{"formula": "transition state of the gas-phase reaction Hf(N(CH3)2)3Cp + cyclo[NHSiH2NHSiH2] → Hf(NHSiH2NHSiH2(cyclo[CHCHCHCHCH]))(N(CH3)2)3", "case": "singlet path; second reactant: a molecular model of a silazane ring of two Si; surface modeled: silicon nitride", "xc": "ωB97X-D3(BJ)", "remark": "another of the model's groups binds in the highest saddle, which may lie too low", "incipient Si–C bond distance [angstrom]": 2.29, "MBO(Si···C) for the bond being formed": 0.46}